compound  symmetry  case  method  remark  result  expt.
dried amorphous SiO2 with 1.4 × 10¹⁴ free OH/cm² and strained, exposed surface Si  -  B2H6 adsorbed, 1.45 nm² cell  transition-state theory on HSE06-D3(BJ)//r2SCAN+rVV10  not checked against measurements; one patch of a glass that a learned potential made; the slab has a lower form  activation energy of non-dissociative desorption at 250 °C (Arrhenius) 0.34 eV; common logarithm of k_des in s⁻¹ for the molecularly adsorbed species leaving intact at 150 °C 10.3; common logarithm of k_des in s⁻¹ for the molecularly adsorbed species leaving intact at 250 °C 11.1; common logarithm of k_des in s⁻¹ for the molecularly adsorbed species leaving intact at 350 °C 11.6; common logarithm of k_des in s⁻¹ for the molecularly adsorbed species leaving intact at 450 °C 11.9  -
RuO3(OH)* → RuO3* + OH* on Ru(0001)  -  -  rev-vdW-DF2  this method missed its lab check  barrier height from the adsorbed reactant to the transition state 0.12 eV  -
Si  Fd-3m, cubic  cleavage through a sheet of C on Si sites in the (111) plane, 1.95 C per nm² or 1 per 4 primitive cells of the plane, neutral cell, cut between atomic planes 2.36 Å apart  HSE06 on r2SCAN geometries  not checked against measurements; may depend on the slab's thickness; less certain, as the guest may lift the face's reconstruction  change in relaxed work of separation per C atom (bulk-to-surface segregation energy, negative if embrittling) -0.50 eV; relative change in relaxed cleavage energy compared with the pristine crystal -5.1 %; relaxed work of separation W_sep (both surfaces combined) 2.90 J m⁻²  -
amorphous InGaZnO4 with a surface OH density of 6.9 nm⁻²  -  surface O atom (bonded to 2 H and In; donating an H bond to O; 0.2 Å above the adsorbate-free surface's top heavy atom) beside reacted H2S (split into SH (on Zn) and H (on O)), coverage 0.86 per nm²  PBEsol ΔSCF on r2SCAN+rVV10 geometries  its lab check passed, but had no case like this; one small patch, and a learned potential made the glass; the surface is metastable, as it has a lower form; other products may be lower  O 1s core ionization energy (relative to the vacuum level of the surface with no adsorbate, calibrated using one experimental peak) 538.19 eV; O 1s core-level shift with respect to the substrate line 3.55 eV  -
amorphous In2O3  -  In atom (bonded to 5 O; to 6 O without the defect; 3.88 Å from the defect) at an O vacancy (charge +2; the missing O was bonded to 4 In; nearest metals In at 2.1 Å, In at 2.2 Å, In at 2.3 Å, In at 2.7 Å and In at 3.5 Å)  DFT-r2SCAN  not checked against measurements; a learned potential made the glass; the structure isn't a minimum in HSE06; includes a lasting rearrangement of the glass; without the cell's charged background, about 0.2 eV higher per unit of positive charge; with the core hole its sign may differ  initial-state In 1s core-level binding energy shift relative to the In average in the defect-free film -0.11 eV; change in the atom's initial-state In 1s binding energy on introducing the defect 0.00 eV  -
InN  P63mc, hexagonal  Sn on N's site at the inversion domain boundary of the type IDB* on (10-10), charge -1  PBEsol on r2SCAN geometries  not checked against measurements  segregation energy at the site closest to the fault plane (negative = bound) 0.092 eV; segregation energy at the lowest-energy site near the fault (negative = bound) 0.016 eV  -
S-site Au in free-standing 2H-WS2 single layer  -  -  DFT-HSE06  such sites, shapes and spins missed their lab check  total spin magnetization for charge state +1 0.0 μ_B; shortest Au–W bond length, charge state +1 2.74 angstrom; Bader net charge on gold in charge state +1 -0.16 e; total spin magnetization for charge state 0 1 μ_B; shortest Au–W bond length, charge state 0 2.71 angstrom; Bader net charge on gold in charge state 0 -0.21 e  -
polar orthorhombic (Pca21) HfO2  -  (101) film at -2% biaxial strain  DFT-PBEsol  not checked against measurements  orientationally averaged static dielectric constant, clamped cell 21.2; out-of-plane static dielectric constant at fixed strain 21.8; tr(ε∞)/3 5.15; clamped static relative permittivity along a (long axis) 19.4; strain-clamped static dielectric constant εbb 22.3; low-frequency dielectric constant along [001], the polar axis, at constant strain 22.0  -
2H-MoSe2 (P63/mmc) with Nb on 12.5% of the Mo sites (2.0×10²¹ cm⁻³)  -  bulk layered crystal, periodic array of neutral dopants, at the undoped r2SCAN+rVV10 lattice, no spin-orbit coupling  HSE06 on r2SCAN+rVV10 geometries  this method missed its lab check  calculated bandgap shift of the undoped host with the same number of holes and a uniform compensating background -0.051 eV  -
amorphous Si3N4 with 4.3 NH2 and 4.3 NH per 100 Å² of surface  -  reaction MoF6 → MoF5* + F* (opening one of the surface's Si-N bonds), 1.16 nm² cell  rev-vdW-DF2//r2SCAN+rVV10  r2SCAN+rVV10 missed its lab check on barriers; its edge-sharing tetrahedra may be unusually reactive; one patch of a glass that a learned potential made; the slab has a lower form  activation barrier from the adsorbed state 0.50 eV; apparent activation energy relative to the separated reactants -0.45 eV  -
*Ru(C2H5)Cl(CO)3 → *RuCl(CO)3 + *C2H5 on the Al-terminated (100) facet of RuAl  -  -  r2SCAN+rVV10//rev-vdW-DF2  this method puts whole depositions too far uphill  ΔE_rxn (species adsorbed separately) -0.79 eV  -
HCOOH* + Cl* → HCOO* + HCl* on Mo(110) (5.3 Cl/nm² precoverage)  -  1.12 nm² cell  RPBE//rev-vdW-DF2  not checked against measurements; the layer rearranges into a higher form than its reference, and a lower one may exist; an adsorbed state may be short-lived  ΔE_rxn (species adsorbed separately) 0.34 eV  -
ZrAl3(101) slab  I4/mmm, tetragonal  outer planes as cut: Zr/Al/Zr/Al at depths of 0.0/0.5/0.9/1.4 Å, axes: 4.0 × 4.0 × 17.3 Å  r2SCAN+rVV10//rev-vdW-DF2  not checked against measurements  E_vac − EF 3.39 eV  ZrAl3 (phase not stated): work function = 3.31 eV (1400 K, approximate)
anatase TiO2 co-doped with 4 Ga and 4 Ta on Ti sites per 8 formula units  -  lowest arrangement found, stress-free  DFT (LDA)  the same calculation in r2SCAN+rVV10 missed its lab check; these methods wrongly put other TiO2 phases below rutile  total-energy difference (this phase minus rutile) 30.2 meV per formula unit  -
gaseous ZnH(OtBu)  -  name: (tert-butoxo)hydridozinc  PBE0-D3(BJ)//ωB97X-D3(BJ)  not checked against measurements; the ion is at best metastable  electron affinity (adiabatic) -0.05 eV; vertical electron detachment energy of the anion 1.05 eV  -
threefold-coordinated Si atom (C_3≡Si•) near the interface of SiO2 on polar 4H-SiC faces  -  0.8 Å into the 4H-SiC from interface 1, the Si face, (0001), of 4H-SiC against SiO2, total charge 0, reaction: Si-H → bare Si + H in a nearby bond  DFT-HSE06  one path at one site in one model; the bonds that change differ from those named; an end point may not be fully relaxed; a lower spin state wasn't relaxed; this method missed its lab check  energy of the transition state relative to the neutral passivated site alone 4.09 eV  -
surface reaction SiH2I2(a) → SiHI2(a) + H(a) on the Si termination of TiSi(210) (unit cell axes b < c < a)  -  -  optB88-vdW//rev-vdW-DF2  not checked against measurements; a bond is so stretched that an adsorbate may be little more than its pieces  ΔE_rxn (species adsorbed separately) -0.25 eV  -
dissociation of Al(CH3CH(CH2)CH3)(CH3)* into Al(CH3)* and CH3CH(CH2)CH3* on Al-terminated γ-TiAl(110)  -  -  optB88-vdW//rev-vdW-DF2  the same calculation in rev-vdW-DF2 missed its lab check; no saddle, as the path falls straight to the products  proposed-path barrier height above the adsorbed initial state 0.03 eV  -
Ni(acac)2 adsorbed on Si-terminated NiSi2(111)  -  acac: acetylacetonate  rev-vdW-DF2  this method missed its lab check on binding energies  Gibbs free energy change on adsorption (harmonic) at 200 °C and 10 Pa -0.38 eV; Gibbs free energy change on adsorption (harmonic) at 300 °C and 10 Pa -0.08 eV; Gibbs free energy change on adsorption (harmonic) at 400 °C and 10 Pa 0.21 eV  -
zinc-blende BP  F-43m  interstitial Li, charge +1, no free-carrier scattering, 1e20 defects/cm³, 300 K, relaxation-time approximation  HSE06 (partly with r2SCAN force constants) + T-matrix and Boltzmann transport  the same calculation in r2SCAN missed its lab check on dopants that give free carriers  frequency at which the cumulative κL reaches 50% of its total 4.9 THz; phonon mean-free-path threshold below which 50% of heat conduction occurs 730 nm  -
Ir(111) (clean surface)  -  C atom (bonded to 3 H and N; one of 2 alike) of intact adsorbed HNMe2, coverage 0.98 per nm²  PBEsol ΔSCF on r2SCAN+rVV10 geometries  not checked against measurements  core-level C 1s binding-energy shift (relative to C bonded to 3 H and N in gaseous HNMe2, after adding the adsorbate-free surface's work function) -0.48 eV  -
ZrOCl⁻ formation by electron attachment to gas-phase ZrOCl2 with loss of a neutral chlorine atom  -  -  PBE0-D3(BJ)//ωB97X-D3(BJ)  not checked against measurements  thermochemical threshold at 0 K 3.52 eV  -
reaction Rh(acac)3* + H* → Rh(acac)2* + Hacac* on Rh(211)  -  Hacac: acetylacetone (enol), acac: acetylacetonate  optB88-vdW//rev-vdW-DF2  the same calculation in rev-vdW-DF2 missed its lab check; the saddle is only one stage's, and another may be higher; DFT didn't follow the whole path  barrier height from the separately adsorbed reactants 1.59 eV  -
rutile SnO2  P42/mnm, tetragonal  Fe at an interstitial site  DFT-HSE06  a lower state may be missing; less sure for a partly filled d or f shell; the host's gap may be too narrow; this method missed its lab check  triple donor level (3+/2+) above Ev 1.42 eV; triple donor level (3+/2+) below Ec 1.44 eV  -